Calculated properties

According to ωB97M-V//ωB97X-D3(BJ), the gas-phase ion-pair formation e⁻ + RuI(CO)2 → Ru(CO)2⁺ + I⁻ + e⁻ (remark: not checked against measurements) has a thermodynamic threshold (T = 0 K) of 7.10 eV.
According to GGA-PBEsol, wurtzite AlN with Lu on 33.3% of the cation sites ((0001) film at 0% biaxial strain, one quasi-random Al32Lu16N48 cell) (remark: the same calculation in r2SCAN+rVV10 missed its lab check) has a k_t² of 17.6 %.
At the HSE06 on r2SCAN geometries level, an In atom (bonded to 5 O; 3.49 Å from the defect) at an O vacancy (charge 0; the missing O was bonded to 1 In and 2 Ga; nearest metals Ga at 1.6 Å, Ga at 1.9 Å, In at 2.0 Å, Ga at 3.2 Å and In at 3.2 Å) in non-crystalline In-Ga oxide of metal composition In:Ga = 3:1 (remark: such values missed their lab check, which had only other elements; a learned potential made the glass) shows a ¹¹⁵In NMR quadrupolar coupling parameter C_Q of 255 MHz.
At the HSE06 ΔSCF on r2SCAN geometries level, an O atom (neighbours In at 2.03 Å (which has 5 O), In at 2.07 Å (6 O), In at 2.09 Å (5 O)) in amorphous phase of In-Ga-Zn-O with 3:2:1 cation stoichiometry (defect-free, quenched sample 1) (remark: not checked against measurements; a learned potential made the glass) shows an O 1s core-level shift (CLS) from the mean O binding energy in the pristine film of -0.42 eV.
At the ωB97M-V//ωB97X-D3(BJ) level, the gas-phase reaction H2O + Si(OH)3(Si(OH)3) → SiH(OH)3 + Si(OH)4 (second reactant: a molecular model of an oxygen vacancy, which is an Si-Si bond; surface modeled: silica) (remark: not checked against measurements) shows a Δ<sub>r</sub>H(298 K) of -140.8 kJ mol⁻¹, a Gibbs free energy of reaction at 100 °C and 1 bar of -148.9 kJ mol⁻¹, a Gibbs free energy of reaction at 200 °C and 1 bar of -151.7 kJ mol⁻¹, a Gibbs free energy of reaction at 300 °C and 1 bar of -154.7 kJ mol⁻¹ and a Gibbs free energy of reaction at 400 °C and 1 bar of -157.7 kJ mol⁻¹.
According to harmonic transition-state theory on rev-vdW-DF2, CHNH* → CNH* + H* on the Si-terminated C54-TiSi<sub>2</sub>(111) surface (remark: this method missed its lab check on barriers; the surface itself rearranges) has a log10 k<sub>b</sub> (s⁻¹ per site, unit coverages) at 300 °C of 8.7.
At the r2SCAN+rVV10 level, a 5-atom Ag cluster on bare Ge(100), with buckled dimers (p(2×2)) (lowest form found, unreacted with the surface) (remark: this method missed its lab check; may include a change of the surface itself) shows an energy gain per atom on clustering of isolated adatoms (positive if clustering is favorable) of 0.39 eV.
According to PBEsol on rescaled r2SCAN geometries, a freestanding 1.17-nm-thick (110)-oriented thin film of cubic Ta [Im-3m] (5 atomic layers, 300 K, current along [1-1-1]) (remark: not checked against measurements) has a ballistic-limit G/W (chemical potential shift Δμ = -0.2 eV) of 22.9 G₀/nm, a ballistic-limit G/W (chemical potential shift Δμ = -0.1 eV) of 20.7 G₀/nm, a ballistic-limit G/W (chemical potential shift Δμ = +0.1 eV) of 19.5 G₀/nm and a ballistic-limit G/W (chemical potential shift Δμ = +0.2 eV) of 19.3 G₀/nm.
At the harmonic transition-state theory on r2SCAN+rVV10//rev-vdW-DF2 level, the dissociation of adsorbed CH<sub>3</sub>NCH to adsorbed CH<sub>3</sub>N and CH on Si-terminated TiSi(210) (lattice constants b < c < a) (remark: the same calculation in rev-vdW-DF2 missed its lab check on barriers) shows a log10 of the forward rate constant in s⁻¹ at 200 °C of 5.2, a log10 of the forward rate constant in s⁻¹ at 300 °C of 6.6, a log10 of the forward rate constant in s⁻¹ at 400 °C of 7.7 and a log10 k<sub>b</sub> (s⁻¹ per site, unit coverages) at 300 °C of -2.8.
At the transition-state theory on HSE06-D3(BJ)//r2SCAN+rVV10 level, the reaction MoCl4* + H2 → MoHCl3* + HCl on amorphous Si3N4 with 4.3 NH2 and 4.3 NH per nm², carrying the product of N-H* + MoCl5 → N-MoCl4* + HCl (1.16 nm² cell, gas at 10 Pa) (remark: not checked against measurements; its edge-sharing tetrahedra may be unusually reactive; one patch of a glass that a learned potential made; the adsorbed by-product has given its proton to another atom; the precursor's own reaction is doubtful; the slab has a lower form) shows a log10 of the rate constant of the reverse reaction in s⁻¹ at 250 °C of 8.5.
At the CCSD(T)//ωB97X-D3(BJ) level, the CrF + F⁺ + 2e⁻ channel in the electron ionization of gas-phase CrF<sub>2</sub> (remark: not checked against measurements) shows a thermodynamic threshold (T = 0 K) of 22.60 eV.
According to transition-state theory on RPBE//r2SCAN+rVV10, the etch step SF6(g) → 3 F (each on 1 Si) + SF3 (near the surface, with no covalent bond to it), where the SF3 is held as a cation (SF6 breaking its S-F bond) on CoSi<sub>2</sub>(111) (Si/Co/Si top trilayer, no adsorbates) (1.10 nm² cell) (remark: not checked against measurements) has a base-10 logarithm of the forward rate per unoccupied site in s⁻¹, from the gas at 1 Torr, 25 °C of -8.3, a base-10 logarithm of the forward rate per unoccupied site in s⁻¹, from the gas at 1 Torr, 250 °C of -3.2 and a base-10 logarithm of the forward rate per unoccupied site in s⁻¹, from the gas at 1 Torr, 600 °C of -0.3.
At the r²SCAN level, vacancy-assisted tungsten migration in trigonal Ta<sub>2</sub>N [P-31m] (on Ta's site, paired with a vacancy of Ta, rich limits set by the pure elements or spontaneous vacancies, ignoring other compounds) (remark: this method missed its lab check; diffusion in real samples may be far faster) shows a Q with thermal equilibrium vacancies (Ta-rich limit) of 6.03 eV and a Q with thermal equilibrium vacancies (N-rich limit) of 4.49 eV.
At the r2SCAN+rVV10 level, the reaction Si-N + HBr → Si-Br + H-N of one molecule with one Si-N bond in a-Si<sub>2</sub>N<sub>2</sub>O (at one 1.72 Å bond picked for a low transition state, with the attacked Si bonded to 1 O and 3 N, and the leaving N to 3 Si at angles of 87° and 122° to the bond) (remark: this method missed its lab check on reaction energies; a learned potential made the glass; the attacked bond doesn't fully break) shows a ΔG<sub>r</sub> (T = 25 °C, p<sub>i</sub> = 1 bar for every gas) of 0.99 eV, a ΔG<sub>r</sub> (T = 400 °C, p<sub>i</sub> = 1 bar for every gas) of 1.59 eV and a ΔG<sub>r</sub> (T = 900 °C, p<sub>i</sub> = 1 bar for every gas) of 2.37 eV.
At the r2SCAN+rVV10 level, a free-standing (0001) film of 6 cation layers cut from wurtzite (P63mc) AlN (2×2 cell, with 4 × (NH2⁻ added on the positive face and H⁺ added on the negative face) per 33 Å² cell) (remark: not checked against measurements; unsure, as the film's gap is nearly or fully closed in r2SCAN+rVV10; includes the effect of the field from its faces' net charge) shows a surface excess energy per unit area relative to the parent crystal and gaseous NH<sub>3</sub> at 0 K, averaged over both sides of 0.984 J/m^2, a total energy referenced to the bulk P63mc wurtzite crystal and isolated NH<sub>3</sub> molecules (T = 0 K) of 170.6 meV per cation and a reaction energy relative to the bare film per pair of charges added to the surfaces, with uptake of NH<sub>3</sub> (negative if favorable) of -3.139 eV.
At the RPBE//r2SCAN+rVV10 level, the reaction O-H* + O-GaMe2* → (O)2GaMe* + CH4 (later ligand exchange; following O-H* + GaMe3 → O-GaMe2* + CH4; the grafted Ga is bonded to one O and one OH of the surface) on amorphous SiO<sub>2</sub> with 4.1 OH/nm² (1.45 nm² cell) (remark: r2SCAN+rVV10 missed its lab check on barriers; one patch of a glass that a learned potential made) shows an E<sub>a</sub> of 1.24 eV and a barrier for the back reaction of the adsorbed products of 1.58 eV.